the study of adsorption in HSE06+D4 (starting from r²SCAN's structures) predicts that the (010) surface of Nd2SiP (Cmcm) has an energy of adsorption of oxygen from D4-corrected HSE06 of -1.14 eV, an energy of adsorption of sulfur from D4-corrected HSE06 of -2.70 eV and a HSE06+D4 adsorption energy difference (O minus S) of 1.555 eV.
r²SCAN+rVV10 predicts that CaHgPb (P63mc) has a shear elastic modulus of 24 GPa and an E-modulus of 61 GPa.
r²SCAN+U predicts that the neutral O vacancy in scheelite-type gadolinium orthovanadate has a net magnetic moment of the vacancy supercell relative to the pristine supercell of 2 μ_B.
r²SCAN+rVV10 predicts that Sr2SnS4 (Ama2) has a shear elastic modulus of 19 GPa and an E-modulus of 50 GPa.
DFT-r2SCAN gives Y2CoAl8 (P4/mmm) a current spin polarization P (majority minus minority) of 0.00 %, a min. plasma freq. over all directions of 2.74 eV, an ω_p (maximum over directions) of 5.16 eV, a bulk resistivity times mean free path, ρ_0λ of 17.7 10⁻¹⁶ Ω m², a resistivity × electron MFP, best axis of 13.8 10⁻¹⁶ Ω m² and a ρλ along the worst axis of 40.3 10⁻¹⁶ Ω m².
HSE06 with spin-orbit coupling where it matters, averaged at 300 K, over all directions predicts that Zn2InGaO5 (P63/mmc) (carriers: holes) has a ⟨m_h*⟩ (HSE06) of 3.92 m0.
DFT-r2SCAN predicts that the (10-11) surface of TaBeB (P-6m2) has a specific surface energy of 3.49 J/m2.
DFT-HSE06 predicts that Ga2TeSe2 (I41md) has a calculated E_g^dir of 2.68 eV and a calculated electronic band gap E_g with SOC included of 2.42 eV.
DFT-r2SCAN gives ThSi2-type YSi2 (I41/amd) a magnetic moment per atom of 0.00 μB per atom.
DFT-r2SCAN gives the FeSi-type ZrSb (201) surface an E_vac − E_F of 4.00 eV.
DFT-r2SCAN predicts that tau-Co21Al2B6 has a bulk elastic modulus of 231 GPa.
DFT-PBEsol predicts that the (210) surface of Zr5RuSb2 (I4/mcm) has a specific surface energy of 1.53 J/m2.
r²SCAN, against HSE06's band edges predicts that a Zn interstitial in Sr2Ga2O5 (Pbca) has an E_C − E_D of 1.28 eV and a deepest defect energy level (above the VBM or below the CBM, whichever is closer) of 1.28 eV.
DFT-r2SCAN gives HfSi29N40 (Pm) a volume per atom of 10.6 Å³ per atom.
DFT-HSE06 predicts that MgGa2SiN4 (I-42m) has a calculated E_g^dir of 4.37 eV and a calculated electronic band gap E_g with SOC included of 4.18 eV.
DFT-r2SCAN gives the Hf3Si2 (211) surface (P4/mbm) a specific surface energy of 2.11 J/m2.
DFT-r2SCAN gives PrNiGe2 (Cmcm) a volume per atom of 18.8 Å³ per atom.
r²SCAN+rVV10 gives Cd2TeS (Pna21) a bulk elastic modulus of 52 GPa.
DFT-r2SCAN gives Nb4AlC3 (P63/mmc) (face: (0 0 1)) a (001) surface energy (lowest-energy termination) of 2.20 J/m2 and an electron work function ϕ of the (001) facet in its energetically favoured termination of 4.27 eV.
DFT (LDA) gives the (0001) surface of ThAl2 (P6/mmm) a specific surface energy of 1.77 J/m2.
the RPA on formation and cohesion (on r²SCAN's orbitals) predicts that Zr3SnO8 (P-43m) (remark: from hcp Zr and white Sn) has a formation energy E_f at the RPA level of -3.22 eV per atom.
a search for hops corrected in HSE06 (with a learned potential, which alone relaxed some or all structures) gives SrCu3Sn4O12 (Im-3) (ion: O, by: vacancy, directions: 1) (remark: here with no correction for the supercell's size) an O vacancy migration barrier along the lowest-energy path (HSE06) of 0.94 eV.
r²SCAN+rVV10 predicts that the (101) surface of BaSe3 (P-421m) (remark: about 0.8 eV more on a face of like energy) has a semi-local DFT electron affinity (EA) of 3.54 eV and a semilocal IP of 4.86 eV.
DFT-r2SCAN gives the Fe3Co5 (111) surface (Cmmm) a specific surface energy of 2.77 J/m2.
DFT-HSE06 gives the neutral Se vacancy in Zn2GeSe4 (I-42m) a net magnetic moment of the vacancy supercell relative to the pristine supercell of 0.00 μ_B.
DFT-HSE06 predicts that RbYZnTe3 (Cmcm) has a formation enthalpy of -1.28 eV per atom.
DFT-r2SCAN predicts that V3Co (Fm-3m) has a site magnetic moment (max.) of 1.32 μ_B, a saturation magnetic polarisation J_s of 0.19 T, an absolute DOS spin polarization at E_F of 25 % and an energy by which FM order is favored over the best competing order of 12 meV per magnetic atom.
When ZrTe5 (Cmcm) is measured, the Young's modulus is 110 GPa (orthorhombic, single crystal, 298 K, approximate value, flexural, vibrating reed). DFT-r2SCAN predicts that ZrTe5 (Cmcm) has a shear elastic modulus of 10 GPa and an E-modulus of 24 GPa.
DFT-HSE06 gives SrLu2O4 (Pnma) a calculated E_g^dir of 5.32 eV, a calculated density of 8.50 g/cc and an energy relative to the most stable decomposition products of -13 meV atom⁻¹.
DFT-r2SCAN predicts that the (311) surface of sulvanite-type Cu3TaSe4 (P-43m) (remark: may be polar) has a specific surface energy of 0.63 J/m2.
DFT-r2SCAN gives the (0001) surface of akimotoite (magnesium metasilicate) (R-3) a specific surface energy of 1.22 J/m2.
r²SCAN+rVV10 gives the AgCu2AsSe4 (110) surface (I-42m) (remark: perhaps lowered by a distortion) a specific surface energy of 0.49 J/m2.